Calculated properties

Task: estimate the ωB97M(2)//PBE0-D3(BJ) result for the gas-phase reaction GaF3 + H2O → GaF2(OH) + HF (remark: not checked against measurements; the saddle lies below the separated products; the reactants first form a complex; the barrier from the reactants' complex may be much higher).
Answer: enthalpy of activation at 298 K (one step, relative to separated reactants) -31.2 kJ mol⁻¹

Q: What does r2SCAN+rVV10 give for magnesium- and molybdenum-codoped wurtzite AlN, with 6.25% and 2.08% of cation sites occupied, respectively (zero stress, one Al₄₄Mg₃MoN₄₈ special quasirandom structure (SQS))?
A: The mean in-plane Born effective charge of N (plane normal to c) is -2.53 e and the mean transverse (Born) effective charge Z*_T of N for displacement and polarization along c is -2.71 e.